At the rev-vdW-DF2 on r2SCAN+rVV10 geometries level, one Cd atom on defect-free freestanding single-layer 1T-PtS₂ (remark: not checked against measurements; the highest hop lies on one face, not in the crossing) shows an energy barrier for passing through the monolayer from the landing site of 2.93 eV.
At the rev-vdW-DF2 on r2SCAN+rVV10 geometries level, one F atom on unsupported pristine monolayer WSe₂ in the 1H phase (remark: r2SCAN+rVV10 missed the one such barrier measured; the atom probably desorbs more easily than it passes; partly strain, at r2SCAN+rVV10's lattice constant) shows an energy barrier for passing through the sheet from the landing site of 3.02 eV.
According to RPBE on r2SCAN+rVV10 geometries, Nb/GaSe monolayer with one upper-face Se monovacancy (one Nb atom, no substrate) (remark: not checked against measurements; a trap on the path costs more to leave; from below, a trap on the path costs more to leave; assumes that the spin changes freely; leaving the opening costs more) has an energy barrier for penetration through the sheet from above, measured from the landing site of 2.07 eV.
According to RPBE on r2SCAN+rVV10 geometries, one cadmium atom on an unsupported 1H-phase MoSe₂ monolayer with one selenium vacancy on the upper side (remark: not checked against measurements) has an energy barrier for penetration through the sheet from above, measured from the landing site of 4.80 eV and an activation energy for passing through the sheet from below, starting from the landing site of 4.92 eV.